Computed values

LDA gives PdPt₃Ge₂Si₂ in Pm, #6 (-2.4% biaxial strain parallel to (001)) an average DOS within approximately ±0.2 eV of the Fermi level of 0.289 states/eV per atom. r2SCAN+rVV10 gives InBNSb in Pmm2, #25 an average DOS within approximately ±0.2 eV of the Fermi level of 0.224 states/eV per atom and a Fermi velocity averaged over the Fermi surface of 7.810 10⁵ m/s. PBE gives Al4NPAs2 in Cm an atomic volume of 18.9 Å^3/atom. PET-OMAD-S (machine-learned potential) predicts that ordered Ge₀.₉Si₀.₁ in R3m, #160 has a B0 of 67 GPa. r²SCAN gives LiTaO3 in Cmcm an energy difference ΔE with respect to the R3c phase of 198.5 meV atom⁻¹. LDA gives ordered In₀.₅Al₀.₅Sb₀.₂₅As₀.₇₅ in R3m, #160 an atomic volume of 26.3 Å^3/atom. rev-vdW-DF2 predicts that Al2B2N3P in Pmm2 has an atomic volume of 12.5 Å^3/atom. PBEsol predicts that Ta₄W₄SiCN₄ in C222, #21 has a ρ of 14.94 g/cm^3, a mean nearest-neighbour distance of 2.116 Å, a length of lattice vector a of 6.192 Å, a b-axis lattice constant of 8.942 Å, a lattice parameter c of 6.244 Å and an average nearest-neighbor distance at the 5-coordinate W site of 2.249 Å. BLYP predicts that ordered GeZr₀.₅Ti₀.₅O₃ in Fm3̄m, #225 has a min. optical phonon freq. at Γ (imag. as negative) of -238.7 cm⁻¹. PBE predicts that IrPt₂ in Immm, #71 (biaxially strained by +3% in the (001) plane, cell otherwise fixed) has a mean nearest-neighbour distance of 2.762 Å, a smallest first-neighbour distance of iridium of 2.791 Å and a longest center-to-vertex distance in the Ir coordination polyhedron of 2.883 Å. PBE predicts that Pb₂ZnS₂Te in I4mm, #107 (under 4.5 GPa pressure) has an average DOS within approximately ±0.2 eV of the Fermi level of 0.215 states/eV per atom. rSCAN gives Cu₆SbAsS₈ in Pm, #6 (remark: doubtful: it includes the strain energy of another functional's geometry) a formation energy per atom of -0.30 eV per atom. PET-MAD-S 1.6 (machine-learned potential) predicts that Hf2ZrTiN4 in Pmm2 has a B0 of 220 GPa. PBE+D3(BJ) gives NbW₃S₇Se in Pm, #6 (-2% biaxial strain parallel to (001)) (remark: doubtful: the average over energy may be far from the value at the Fermi level itself, and can even change the other way) an average DOS within approximately ±0.4 eV of the Fermi level of 0.244 states/eV per atom. PBE predicts that HfNbC₂ in Pmmn, #59 has a computed bandgap energy of 0.00 eV. PBEsol gives TiRuP in P-62m an average DOS within approximately ±0.2 eV of the Fermi level of 0.746 states/eV per atom. PBE+D4 gives α-NaS (uniaxial strain ∥ [11̄00]: -3%) an electron band mass of 0.38 m_e. HSE06@PBE gives CdZnS2 in R3m a computed bandgap energy of 2.38 eV. PBE gives ordered HfW₀.₅Mo₀.₅N₂ in P4mm, #99 an average DOS within approximately ±0.2 eV of the Fermi level of 0.543 states/eV per atom. TASK gives SrZnSn₂O₆ in R3, #146 (using the ZnCdSn₂O₆ cell parameters) a computed bandgap energy of 3.33 eV. MACE-MPA-0 (machine-learned potential) predicts that InNa₇O₄ in P2/m, #10 (remark: doubtful: it relaxed to a cell whose proportions differ from the given one's by over 8%; without LO-TO splitting) has a top zone-centre optical mode of 438 cm⁻¹. PBE predicts that Te₂MoS₉ in Cmmm, #65 has a formation energy per atom of 0.30 eV per atom. PBE predicts that ordered Sr₀.₅Ca₀.₅HfO₃ in P4/mmm, #123 (remark: doubtful) has a hole effective mass mh* harmonically averaged over directions of 1.241 m_e. r2SCAN+rVV10 predicts that orthorhombic MgGeN₂ (-3% biaxial strain parallel to (001)) has an electron band mass of 0.28 m_e.